Calculated properties

When the insertion WF6(g) + GeH2(g) → W(GeH2F)F5(g) is calculated with ωB97X-D3(BJ), the q_Hirshfeld(W) in the product is 0.83 e and the q_Hirshfeld(Ge) in the product is 0.34 e.